compound	space group	system	method	work function [eV]
Mg₆Ir (1 1 1) surface	Cmcm	-	r²SCAN	3.74
Y₂Ga (0 1 3) surface	Pnma	-	r2SCAN+rVV10	3.39
BaAu₂Cd₃ (5 1 2̄) surface	C2/m	-	r²SCAN	3.52
Mn₃FeGe₂ (0 1 0) surface	Ibam	-	r2SCAN+rVV10	4.21
Hf₂InN (101̄0) surface	P6₃/mmc	-	r²SCAN	3.71
Cu₂ScTe₃ (4 0 1̄) surface	C2/m	-	r2SCAN+rVV10	5.23
CrZn₅ (1 3 1) surface	Cmmm	-	r²SCAN	4.49
Ba₃Zn₂Sb₄ (2 0 1̄) surface	C2/m	-	r2SCAN+rVV10	2.32
LaTi₄N₆ (1 3 0) surface	Cmcm	-	r²SCAN	2.63
Mn3Co4Sn	I4/mmm	(001) surface	r²SCAN	4.17
BiSb₂Se₄ (0 1 2) surface	Cmcm	-	r2SCAN+rVV10	4.23
Zr₄AsTe₅ (1 0 0) surface	C2/m	-	r²SCAN	5.03